Computed values

PdSb$_{2}$O$_{6}$ in No. 162
functional: DFT-r2SCAN
formation energy: -1.22 eV/atom